Crystal; Symmetry; Case; Method; Result; observed
Mg2NiTa2O8; C2/m; (100) surface; r²SCAN; surface energy per unit area 0.92 J/m^2; -
SnCu₂Se₂S; #9; temperature: 300; Boltzmann equation in r2SCAN; "mean relative phonon linewidth at 300 K (r2SCAN) 4.0 %; wave-like tunneling fraction of the lattice thermal conductivity at 300 K calculated with r2SCAN 4.27 %"; -
Hf₂P₂O₁₂S; #7; -; G0W0 from r2SCAN; computed Eg^dir (G0W0, no excitonic effects) 8.56 eV; -
Na₂Cs₂B₁₀O₁₇; #15; -; AMSET (on r2SCAN's bands); "electron mobility in the photodiode 8.7 cm²/Vs; mobility μp of holes in the photodiode material 0.5 cm²/Vs"; -
In₂S₃ (indium sulfide); #167; -; HSE06; computed smallest direct gap 1.62 eV; In2S3 (β, I41/amd): smallest direct gap = 2.03 eV (300 K, optical)
CuY₂Se; #63; -; r2SCAN+rVV10; "Λ at κ_cum/κL = 0.5 (r2SCAN phonon BTE, 300 K) 14.4 nm; Γ_4ph/Γ_total of heat-carrying phonons at 300 K (r2SCAN, BTE) 16.1 %"; -
In₂MgLi₅; #132; -; r²SCAN; ΔHf -0.29 eV atom⁻¹; -
Mn12Os17; I-43m; -; r²SCAN; "density ρ 16.67 g/cm³; energy relative to competing phases 184 meV atom⁻¹; cohesion energy 6.00 eV atom⁻¹; total DOS at the Fermi energy 0.77 per eV per atom"; -